vdW-DF3-opt1 predicts that orthorhombic Ba$_3$ZrTi$_2$O$_9$ [Cmmm, No. 65] (pressure: 6 GPa) (remark: doubtful) has a harmonic average of the effective mass of holes over crystal directions of 1.324 m_0.
r2SCAN meta-GGA gives rhombohedral PbBi$_3$Fe$_3$TiO$_{12}$ [R3, No. 146] (remark: doubtful) a harmonic average of the effective mass of holes over crystal directions of 1.413 m_0.
DFT (PBEsol) predicts that monoclinic SiGe$_2$N$_4$ [P2$_1$/m, No. 11] has a harmonic average of the effective mass of holes over crystal directions of 1.352 m_0.
DFT-LDA predicts that cubic Ne [Fm$\bar{3}$m, No. 225] (remark: doubtful) has a harmonic average of the effective mass of holes over crystal directions of 5.310 m_0.
DFT (PBEsol) gives rhombohedral Pb$_2$Cd$_3$S$_4$Se [R3m, No. 160] a harmonic average of the effective mass of holes over crystal directions of 0.387 m_0.
DFT (PBEsol) gives tetragonal Rb$_2$CaF$_2$I$_2$ [I4/mmm, No. 139] a harmonic average of the effective mass of holes over crystal directions of 0.923 m_0, a G$_H$ of 13.05 GPa, a modulus of elasticity (Hill average) of 32.30 GPa, an elastic tensor component C$_{11}$ of 48.34 GPa and an elastic tensor component C$_{12}$ of 27.44 GPa.
r2SCAN meta-GGA gives orthorhombic Ge$_2$SnSiO$_8$ [Pmmm, No. 47] a harmonic average of the effective mass of holes over crystal directions of 1.480 m_0.
DFT (PBEsol) gives a free-standing 2D crystal of CdCl$_2$ (remark: doubtful) a harmonic average of the effective mass of holes over crystal directions of 0.997 m_0.
r2SCAN meta-GGA gives orthorhombic BaSrGa$_2$Cl$_{10}$ [Imm2, No. 44] a harmonic average of the effective mass of holes over crystal directions of 1.513 m_0.
DFT (PBEsol) predicts that Ca2Pb3O8 [C2/m] (remark: doubtful) has a harmonic average of the effective mass of holes over crystal directions of 4.881 m_0.
HSE06 hybrid DFT predicts that ilmenite-type MgGeO3 [R-3] (-1% uniaxial strain along [1-100]) (remark: doubtful) has a harmonic average of the effective mass of holes over crystal directions of 1.471 m_0.
DFT-LDA predicts that CdZrSi2O7 [C2] (-3% uniaxial strain along [100]) (remark: doubtful) has a harmonic average of the effective mass of holes over crystal directions of 1.971 m_0.
DFT (PBEsol) predicts that β-Si$_3$N$_4$ (-2.4% [0001] uniaxial strain) (remark: doubtful) has a harmonic average of the effective mass of holes over crystal directions of 1.178 m_0.
DFT (PBEsol) gives orthorhombic MgV$_2$S$_4$ [Pnnm, No. 58] (at the lattice parameters of MgNb$_2$S$_4$) (remark: doubtful: the gap is so narrow that the bands may be inverted) a harmonic average of the effective mass of holes over crystal directions of 0.951 m_0.
PBEsol+D3(BJ) gives tetragonal KNaTl$_2$Cl$_8$ [I$\bar{4}$, No. 82] (remark: doubtful) a harmonic average of the effective mass of holes over crystal directions of 2.620 m_0.
r2SCAN+D3(BJ) gives triclinic Sc$_2$Si$_4$O$_{11}$ [P$\bar{1}$, No. 2] (pressure: 6 GPa) a harmonic average of the effective mass of holes over crystal directions of 2.416 m_0.
r2SCAN+D3(BJ) gives triclinic C$_{10}$H$_{10}$Cl$_2$ZnN$_6$O$_2$ [P$\bar{1}$, No. 2] (at the lattice parameters of C$_{10}$H$_{10}$Cl$_2$HgN$_6$O$_2$) a harmonic average of the effective mass of holes over crystal directions of 3.186 m_0.
HSE06 hybrid DFT predicts that orthorhombic BaPdS$_2$ [Cmcm, No. 63] (-2% (001) biaxial strain) (remark: doubtful) has a harmonic average of the effective mass of holes over crystal directions of 1.619 m_0.
TASK gives rhombohedral Y$_6$WS$_{12}$ [R$\bar{3}$, No. 148] (-2.4% (0001) biaxial strain) a harmonic average of the effective mass of holes over crystal directions of 0.681 m_0.
DFT (PBEsol) predicts that C4H6O2S2 [P-1] (remark: doubtful) has a harmonic average of the effective mass of holes over crystal directions of 6.022 m_0.
r2SCAN+SOC predicts that rhombohedral Cd$_3$S$_2$Se [R3m, No. 160] has a harmonic average of the effective mass of holes over crystal directions of 0.337 m_0.
rVV10 gives monoclinic C$_{10}$H$_8$As$_3$O$_6$Nb [C2, No. 5] (remark: doubtful) a harmonic average of the effective mass of holes over crystal directions of 5.800 m_0.
DFT (PBEsol) predicts that rhombohedral Sc$_2$InGaO$_6$ [R3, No. 146] (remark: doubtful) has a harmonic average of the effective mass of holes over crystal directions of 2.226 m_0.
DFT (PBEsol) gives trigonal CuAlF$_6$ [P$\bar{3}$, No. 147] (remark: doubtful) a harmonic average of the effective mass of holes over crystal directions of 6.052 m_0, a maximum site-projected spin moment of 0.926 μ_B and an energy relative to the R$\bar{3}$ ordering of -37.74 meV/atom.
r2SCAN+D3(BJ) gives triclinic C$_{10}$H$_{10}$O$_4$Te$_2$ [P$\bar{1}$, No. 2] (pressure: 0.5 GPa) a harmonic average of the effective mass of holes over crystal directions of 1.090 m_0.
TM gives C10H8N2S [P-1] (at 4.5 GPa) a harmonic average of the effective mass of holes over crystal directions of 2.598 m_0.
HSEsol gives triclinic C$_{10}$H$_8$Cl$_2$CuI$_2$N$_2$ [P$\bar{1}$, No. 2] (remark: doubtful) a harmonic average of the effective mass of holes over crystal directions of 1.549 m_0.
rev-vdW-DF2 predicts that tetragonal Hf$_4$O$_4$TeS$_3$ [I4mm, No. 107] has a harmonic average of the effective mass of holes over crystal directions of 0.470 m_0 and a median optical excitation energy of 5.090 eV.
r2SCAN+D3(BJ) gives C2H6Se2 [P212121] (remark: doubtful) a harmonic average of the effective mass of holes over crystal directions of 2.664 m_0.
GFN1-xTB (tight binding) predicts that monoclinic SnGeSi$_4$N$_8$ [Pm, No. 6] has a harmonic average of the effective mass of holes over crystal directions of 2.423 m_0.
r2SCAN meta-GGA gives hexagonal SrNiO3 [P63/mmc] (+3% uniaxial strain along [1-100]) (remark: doubtful) a harmonic average of the effective mass of holes over crystal directions of 3.921 m_0.
r2SCAN+D3(BJ) predicts that monoclinic HfPtSSe$_3$ [Cm, No. 8] has a harmonic average of the effective mass of holes over crystal directions of 0.813 m_0 and a median optical excitation energy of 3.183 eV.